Calculated properties

Sn5MgO6 (Cm); SCAN; electron effective mass: 0.33 m_e
AlInMgO4 (R3m); PBE; electron effective mass: 0.31 m_e
ordered W0.25Mo0.75S1.5Te0.5 (Imm2); r²SCAN+rVV10; electron effective mass: 0.51 m_e
Zn4Mg2S3Se3 (P3m1); r²SCAN; electron effective mass: 0.19 m_e
alpha-disodium disulfide (P-62m); PBE; electron effective mass: 0.38 m_e
YScGaN3 (Cm); PBE; electron effective mass: 0.30 m_e
AlIn2P2As (Imm2); PBEsol; electron effective mass: 0.08 m_e
ordered CdS0.5Se0.5 (R3m), +5.4% shear strain between [11-20] and [0001]; vdW-DF2 (remark: doubtful: the gap is so narrow that the bands may be inverted); electron effective mass: 0.05 m_e
zinc-blende GeC (F-43m), -0.75% biaxial strain in the (110) plane; GFN1-xTB (tight binding); electron effective mass: 0.37 m_e
Sn2Ge2SSe3 (Pm); rev-vdW-DF2 (remark: doubtful); electron effective mass: 0.22 m_e
ordered SrZr0.25Ti0.75O3 (Pmmm); r²SCAN; electron effective mass: 0.67 m_e
boron nitride (P-6m2), +3% biaxial strain in the (0001) plane; vdW-DF (remark: doubtful); electron effective mass: 1.23 m_e